First-principles data

crystal; space group; functional; electronic permittivity; ionic permittivity; refractive index; birefringence; reflectance below the gap; electronic polarisability [Å³ per formula unit]
2H-CrS2; P63/mmc, hexagonal; r²SCAN+rVV10 and PBEsol+U; 24.5; 0.54; 4.95; 2.792; 0.441; 10.8